r²SCAN run on rhombohedral ScInS2 (space group R-3m), Pb at the In position (Pb(In)), 1 in every 7 substituted (remark: doubtful: the cells may differ in a second way, such as a distortion that only some of them made, so their differences needn't come from the stated change) finished: lattice parameter along the a axis = 3.726 Å, c = 23.37 Å, mean distance between the dopant and its 6 nearest neighbours = 3.246 Å, ΔV/V (per-atom volumes) = 3.094 %
r²SCAN run on ScTiNi (space group Pnma), Zr substituting for Sc, 1 in 8 finished: lattice parameter along the a axis = 6.275 Å, lattice parameter b = 4.330 Å, c = 7.390 Å, avg. dopant–NN distance = 2.527 Å, ΔV/V (per-atom volumes) = 0.040 %
HSE06 run on trigonal B4P3As (space group P3m1) finished: lattice parameter along the a axis = 3.225 Å, c = 10.69 Å, density = 3.641 g/cm^3, average nearest-neighbor distance ⟨dNN⟩ = 1.973 Å, shortest interatomic contact = 1.959 Å
r²SCAN run on monoclinic PbSnSSe (space group P2/m) finished: lattice parameter along the a axis = 7.346 Å, lattice parameter b = 4.242 Å, c = 7.350 Å
PBEsol run on orthorhombic VAu3 (space group Pmmn), Ta at the vanadium position (Ta(V)), 1 in every 8 substituted finished: lattice parameter along the a axis = 4.657 Å, lattice parameter b = 5.837 Å, c = 4.819 Å, mean distance between the dopant and its 12 nearest neighbours = 2.848 Å, ΔV/V (per-atom volumes) = 0.486 %
PBEsol run on Co3AuSn2, thin (10-10)-oriented layer, thickness: approx. 11 Å, indexing: ordered cell finished: lattice parameter along the a axis = 4.306 Å, lattice parameter b = 5.344 Å, average nearest-neighbor distance ⟨dNN⟩ = 2.554 Å, out-of-plane distance between the outermost atoms = 10.11 Å
r²SCAN run on Au2Cu3 (space group P4/m), Pt substituting for Au, 1 in 12 finished: lattice parameter along the a axis = 6.148 Å, c = 3.671 Å, mean distance between the dopant and its 12 nearest neighbours = 2.686 Å, ΔV/V (per-atom volumes) = -0.624 %
r²SCAN run on monoclinic ordered Hf0.375Ti0.625Si (space group Pm), Ga at the Si position (Ga(Si)) (site 4 of 8), 1 in every 16 substituted finished: lattice parameter along the a axis = 6.683 Å, lattice parameter b = 3.683 Å, c = 10.20 Å, mean distance between the dopant and its 9 nearest neighbours = 2.650 Å, ΔV/V (per-atom volumes) = 0.609 %
r²SCAN run on monoclinic Ba3In2As4 (space group C2/m), Sn at the In position (Sn(In)), 1 in every 6 substituted finished: lattice parameter along the a axis = 14.87 Å, lattice parameter b = 4.586 Å, c = 10.28 Å, mean distance between the dopant and its 4 nearest neighbours = 2.729 Å, ΔV/V (per-atom volumes) = 0.658 %
r²SCAN run on Mg12PtIn3 (space group P4/mmm), Cd substituting for In (site 2 of 2), 1 in 6 finished: lattice parameter along the a axis = 4.368 Å, c = 17.51 Å, mean distance between the dopant and its 12 nearest neighbours = 3.136 Å, ΔV/V (per-atom volumes) = -0.290 %
r²SCAN run on tetragonal WFe2Pt3 (space group P4/mmm) finished: lattice parameter along the a axis = 2.735 Å, c = 11.56 Å, density = 16.92 g/cm^3, average nearest-neighbor distance ⟨dNN⟩ = 2.706 Å, W–neighbour distance averaged over the 12 closest atoms = 2.763 Å
r²SCAN+D3(BJ) run on monoclinic TiHf2TaSe8 (space group C2/m), P at the Se position (P(Se)) (next to 1 Hf and 2 Ta), 1 in every 24 substituted finished: lattice parameter along the a axis = 13.84 Å, lattice parameter b = 3.635 Å, c = 12.60 Å, mean distance between the dopant and its 3 nearest neighbours = 2.476 Å, ΔV/V (per-atom volumes) = -0.237 %
r²SCAN run on cubic magnesium telluride (space group F-43m), Na at the Mg position (Na(Mg)), 1 in every 16 substituted finished: lattice parameter along the a axis = 6.493 Å, mean distance between the dopant and its 4 nearest neighbours = 3.000 Å, ΔV/V (per-atom volumes) = 1.304 %
r²SCAN run on trigonal Pd2Te3 (space group P-3m1) finished: lattice parameter along the a axis = 4.114 Å, c = 16.14 Å, density = 8.364 g/cm^3, average nearest-neighbor distance ⟨dNN⟩ = 2.748 Å, shortest interatomic contact = 2.727 Å
r²SCAN run on Zr6PS9Te2, 2D form, mid pair finished: lattice parameter along the a axis = 12.95 Å, lattice parameter b = 22.54 Å, out-of-plane distance between the outermost atoms = 3.543 Å, d_min(P–P) = 5.530 Å
r²SCAN+D3(BJ) run on rhombohedral Sc2GeSe4 (space group R3m) finished: lattice parameter along the a axis = 3.803 Å, c = 40.68 Å
r²SCAN run on CaZn11 (space group I41/amd), Ga substituting for Zn (site 3 of 3), 1 in 22 finished: lattice parameter along the a axis = 10.52 Å, c = 6.751 Å, mean distance between the dopant and its 10 nearest neighbours = 2.718 Å, ΔV/V (per-atom volumes) = 0.549 %
PBEsol run on hexagonal FeNiAs (space group P-62m), Pt at the Ni position (Pt(Ni)), 1 in every 9 substituted (remark: not the ground state) finished: lattice parameter along the a axis = 6.017 Å, c = 3.513 Å, mean distance between the dopant and its 4 nearest neighbours = 2.424 Å, ΔV/V (per-atom volumes) = 2.551 %
r²SCAN run on Sc5In3N8 (space group R3m), Pb substituting for In (site 1 of 3), 1 in 9 finished: lattice parameter along the a axis = 3.242 Å, c = 63.12 Å, mean distance between the dopant and its 6 nearest neighbours = 2.411 Å, ΔV/V (per-atom volumes) = 1.117 %
PBEsol run on hexagonal EuCdPb (space group P6_3mc) finished: lattice parameter along the a axis = 4.977 Å, c = 7.714 Å, density = 9.464 g/cm^3, average nearest-neighbor distance ⟨dNN⟩ = 3.056 Å, shortest interatomic contact = 2.949 Å
r²SCAN run on monoclinic BeCd4Te5 (space group Cm) finished: lattice parameter along the a axis = 7.811 Å, lattice parameter b = 22.59 Å, c = 4.478 Å
r²SCAN run on tetragonal Ti2PdZn (space group I4/mmm), Zr at the Ti position (Zr(Ti)), 1 in every 18 substituted finished: lattice parameter along the a axis = 3.917 Å, c = 8.054 Å, mean distance between the dopant and its 12 nearest neighbours = 2.846 Å, ΔV/V (per-atom volumes) = 1.105 %
r²SCAN run on HfPtPd2 (space group P4/mmm) finished: lattice parameter along the a axis = 3.964 Å, c = 4.033 Å, density = 15.37 g/cm^3, average nearest-neighbor distance ⟨dNN⟩ = 2.803 Å, Hf–neighbour distance averaged over the 12 closest atoms = 2.819 Å
r²SCAN run on cubic MgYScAl (space group F-43m), Hf at the Y position (Hf(Y)), 1 in every 8 substituted finished: lattice parameter along the a axis = 7.109 Å, mean distance between the dopant and its 8 nearest neighbours = 2.996 Å, ΔV/V (per-atom volumes) = -1.674 %
PBEsol run on tetragonal EuRhAl4Si2 (space group P4/mmm), Ru at the Rh position (Ru(Rh)), 1 in every 4 substituted finished: lattice parameter along the a axis = 4.139 Å, c = 8.223 Å, mean distance between the dopant and its 8 nearest neighbours = 2.480 Å, ΔV/V (per-atom volumes) = 0.106 %
HSE06 run on theta-aluminium oxide (space group C2/m), As at the Al position (As(Al)) (4-fold site), 1 in every 16 substituted finished: lattice parameter along the a axis = 11.85 Å, lattice parameter b = 2.911 Å, c = 5.763 Å, mean distance between the dopant and its 4 nearest neighbours = 1.927 Å, ΔV/V (per-atom volumes) = 2.426 %
r²SCAN run on ilmenite-type zinc metatitanate, Mg at the Ti position (Mg(Ti)), 1 in every 8 substituted finished: lattice parameter along the a axis = 5.077 Å, c = 13.84 Å, mean distance between the dopant and its 6 nearest neighbours = 2.084 Å, ΔV/V (per-atom volumes) = -0.053 %
r²SCAN run on tetragonal La2Pt4Al3Si (space group P-4m2), Au at the Pt position (Au(Pt)) (site 1 of 3), 1 in every 16 substituted finished: lattice parameter along the a axis = 4.350 Å, c = 10.18 Å, mean distance between the dopant and its 4 nearest neighbours = 2.573 Å, ΔV/V (per-atom volumes) = 0.518 %
r²SCAN run on orthorhombic ordered Sc0.25In0.5Al0.25N (space group Amm2) finished: lattice parameter along the a axis = 3.397 Å, lattice parameter b = 6.871 Å, c = 9.517 Å
r²SCAN run on monoclinic Mo12PtAg2Al (space group P2/m) finished: lattice parameter along the a axis = 7.063 Å, lattice parameter b = 4.986 Å, c = 7.065 Å
r²SCAN run on In2GaAs2Sb (space group Pmm2), Sn substituting for Ga (next to 4 As), 1 in 4 finished: lattice parameter along the a axis = 4.365 Å, lattice parameter b = 4.381 Å, c = 18.46 Å, mean distance between the dopant and its 4 nearest neighbours = 2.697 Å, ΔV/V (per-atom volumes) = 2.829 %
r²SCAN run on α-tungsten diphosphide, Ag at the W position (Ag(W)), 16.7% Ag doping finished: lattice parameter along the a axis = 8.618 Å, lattice parameter b = 3.244 Å, c = 7.499 Å, mean distance between the dopant and its 11 nearest neighbours = 2.816 Å, ΔV/V (per-atom volumes) = 3.396 %